{"formula": "RbCdIrIBr3Cl2", "sg": "P1", "xc": "HSE06", "frequency of the highest optical mode at Γ in the computed cell [cm⁻¹]": 314.1, "enthalpy of mixing ΔH_mix from the C2 end members RbCdIrBr4Cl2 and RbCdIrI4Cl2 [meV atom⁻¹]": -2.327}
{"formula": "AuC4N3", "sg": "Ima2", "xc": "rVV10", "frequency of the highest optical mode at Γ in the computed cell [cm⁻¹]": 2253}
{"formula": "HfO2", "sg": "Pa-3", "xc": "optB88-vdW", "frequency of the highest optical mode at Γ in the computed cell [cm⁻¹]": 681.6}
{"formula": "ordered NaSe0.5S0.5", "sg": "P63mc", "xc": "HSE06", "frequency of the highest optical mode at Γ in the computed cell [cm⁻¹]": 370.3, "enthalpy of mixing ΔH_mix from the P63/mmc end members NaSe and NaS [meV atom⁻¹]": 11.37}
{"formula": "CdPb2SSe2", "sg": "Cmc21", "xc": "r²SCAN", "frequency of the highest optical mode at Γ in the computed cell [cm⁻¹]": 250.4}
{"formula": "AgAlSnTe2S2", "sg": "C2", "xc": "PBEsol", "frequency of the highest optical mode at Γ in the computed cell [cm⁻¹]": 429.9, "enthalpy of mixing ΔH_mix from the I-4 end members AgAlSnTe4 and AgAlSnS4 [meV atom⁻¹]": 18.03, "hole effective mass (harmonic mean over directions) [m_0]": 0.246}
{"formula": "ordered Li3Sb0.5As0.5", "sg": "P-6m2", "case": "superlattice, 1/1 stacking", "xc": "r²SCAN", "frequency of the highest optical mode at Γ in the computed cell [cm⁻¹]": 463.0}
{"formula": "Pt4Mg3In5", "sg": "P-43m", "xc": "HSE06", "frequency of the highest optical mode at Γ in the computed cell [cm⁻¹]": 232.6}